formula; space group; case; functional; remark; result
InAlO3; No. 161; -; SevenNet-0 (machine-learned potential); without LO-TO splitting; highest phonon wavenumber at q = 0 (without LO–TO splitting) 649 1/cm
PbB2GeO6; No. 148; -; DFT-PBEsol; -; V/N 11 Å³/atom
Cu2GaAlO4; No. 164; -; MACE-MPA-0 (machine-learned potential); -; "Voigt–Reuss–Hill shear modulus 64.23 GPa; E_Hill 168.8 GPa; elastic stiffness constant C11 232.9 GPa; elastic stiffness constant C12 79.46 GPa; elastic stiffness constant C13 86.83 GPa; elastic stiffness constant C33 445.0 GPa"
PdO2; No. 141; -; DFT-r2SCAN; doubtful: it includes the strain energy of another functional's geometry; energy difference ΔE vs. the rutile-type polymorph 175.9 meV/atom
NiAg2Cu4; I4mm; -; DFT-PBEsol; -; density of states N(E) averaged over approximately EF ± 0.2 eV 0.357 states/eV per atom
AuAlHf2O6; No. 25; at 5 GPa; DFT-PBEsol; -; V/N 13 Å³/atom
Mg2AsCl; No. 156; under biaxial strain of -1.2% in the (0001) plane; PBE+D3(BJ); -; wavenumber of the lowest-lying optical phonon at the Brillouin zone centre (negative if imaginary) 86.49 1/cm
NaBaHfBiO6; No. 216; -0.75% uniaxial deformation along [110]; DFT-PBE; -; "strain energy per atom 0.542 meV/atom; applied uniaxial stress (σ > 0 for tension) -1.432 GPa"